- bare TiN(100), surface Ti atom (bonded to 5 N, and to 2 C of the adsorbate; 0.1 Å below the adsorbate-free surface's top heavy atom) beside intact adsorbed thiophene, coverage 0.86 per nm²: r2SCAN+rVV10 Ti-N bond length (min) 2.06 Å, longest Ti–N bond length 2.13 Å, surface–adsorbate Ti–C bond length 2.75 Å